{"compound": "CdHgS2", "space_group": "P-4m2", "system": "ε_biax = -0.75% in the (001) plane", "method": "PBEsol", "calculated minimum direct band gap [eV]": 0.175}
{"compound": "ScInN2", "space_group": "P4/mmm", "method": "PBE", "calculated minimum direct band gap [eV]": 0.653}